Simulation summary

Compound & Symmetry & Functional & Result \\
\hline
ordered W$_{0.25}$Mo$_{0.75}$Se$_2$ & P-6m2, hexagonal & hybrid DFT (HSE06) & calculated E$_{gap}$ 1.3 eV \\
β-Al$_{0.25}$In$_{0.5}$Ga$_{1.25}$O$_3$/β-In$_{0.25}$Ga$_{1.75}$O$_3$ heterojunction on β-In$_{0.5}$Ga$_{1.5}$O$_3$(001) & - & a dielectric-dependent hybrid + spin-orbit coupling & conduction-band edge of the second layer above that of the first layer -0.0777 eV; calculated E$_g$(first layer) 4.47 eV; calculated E$_g$(second layer) 4.50 eV \\
SrZn$_2$O$_3$ & Cmc2$_1$, orthorhombic & DFT (r2SCAN) & calculated smallest direct gap 2.12 eV \\
I41/a SrMoO4(001) on Fd-3m Si(100) & - & r2SCAN+rVV10 with HSE06 band edges & valence-band edge of the film above that of the substrate -3.63 eV; conduction-band edge of the film above that of the substrate 0.439 eV \\
Pbcn V2C(010) on Fm-3m Cu(111) & - & r2SCAN+rVV10 & work of separation 3.65 J/m²; minimum interfacial distance 2.03 Å; Φ(film) − Φ(substrate) -1.36 eV \\
SrS (100) [Fm-3m] on top of LaOS (201) [Cmce] & - & r2SCAN+rVV10 & work of separation 0.685 J/m²; minimum interfacial distance 2.41 Å; interface dipole potential step ΔV -0.352 eV \\
I4/mmm Mn2Au(110) on Fd-3m SrPd2(111) & - & r2SCAN+rVV10 & work of separation 2.12 J/m²; minimum interfacial distance 2.66 Å; Φ(film) − Φ(substrate) 1.74 eV \\
BaSe (100) [Fm-3m] grown on Sc$_2$Si$_2$O$_7$ (010) [C2/m] & - & r2SCAN+rVV10 with HSE06 band edges & valence-band edge of the film above that of the substrate 3.05 eV; conduction-band edge of the film above that of the substrate -0.666 eV \\
P4/mmm K2PtCl4(100) on R-3m La2GeI2(0001), fit 2 & - & r2SCAN+rVV10 with HSE06 band edges & valence-band edge of the film above that of the substrate -0.0484 eV; conduction-band edge of the film above that of the substrate 2.39 eV \\
NbAs$_2$ (20-1) [C2/m] on top of MoS$_2$ (0001) [R3m], fit 2 & - & r2SCAN+rVV10 & minimum interfacial distance 3.07 Å; interface dipole potential step ΔV -0.0664 eV \\
Co$_2$Si/SiGe (110) interface & - & r2SCAN with HSE06 band edges & electron barrier height 0.605 eV; hole barrier height 0.429 eV \\
Sr$_{0.5}$Pb$_{0.5}$HfO$_3$/BaSnO$_3$ heterojunction on PrScO$_3$(001) & - & a dielectric-dependent hybrid + spin-orbit coupling & valence-band edge of the first layer above that of the second layer 1.47 eV; calculated E$_g$(first layer) 4.15 eV; calculated E$_g$(second layer) 3.55 eV \\